MgPbCSe in R3m by DFT-PBEsol => heat of formation 0.60 eV atom⁻¹
In2AlP3 in P3m1 by DFT-PBEsol => heat of formation -0.30 eV atom⁻¹
WReSe4 in P-6m2 by DFT (LDA) (remark: doubtful: it includes the strain energy of another functional's geometry) => heat of formation -0.35 eV atom⁻¹
NbVSi2 in Cmmm by PET-OMat-S (machine-learned potential) => heat of formation -0.27 eV atom⁻¹
InLiO in P4/mmm by WC => heat of formation -1.14 eV atom⁻¹
ditantalum pentoxide (Ta2O5) in Cmmm by DFT-PBE => heat of formation -2.92 eV atom⁻¹; vs measured: Ta2O5 (phase not stated): formation enthalpy = -2031.8 kJ/mol
Nb2S5 in Cmmm by SevenNet-l3i5 (machine-learned potential) (remark: doubtful: it relaxed to a cell whose proportions differ from the given one's by over 8%) => heat of formation -0.61 eV atom⁻¹
SnGe3Si2N8 in Pm by DFT-PBEsol (remark: doubtful) => heat of formation -0.45 eV atom⁻¹
Al3Ti2 in R-3m by SevenNet-l3i5 (machine-learned potential) => heat of formation -0.13 eV atom⁻¹
Sc2InGaAl2N6 in C2 by DFT (LDA) (remark: doubtful: it includes the strain energy of another functional's geometry) => heat of formation -1.30 eV atom⁻¹
In3NPSb in P3m1 by DFT-PBEsol => heat of formation 0.14 eV atom⁻¹
IrCo4Al7 in Pmmm by DFT-PBE => heat of formation -0.34 eV atom⁻¹
VPtS4 in P2/m by DFT (LDA) => heat of formation -0.75 eV atom⁻¹
Ca2Ag3Ga3 in Pm by vdW-DF2 (remark: doubtful: it includes the strain energy of another functional's geometry) => heat of formation -0.26 eV atom⁻¹
GeSi4C5 in P3m1 by PET-OMAD-S (machine-learned potential) => heat of formation -0.13 eV atom⁻¹
Zn2SnPCl3 in P4/mmm by DFT-PBE => heat of formation -0.58 eV atom⁻¹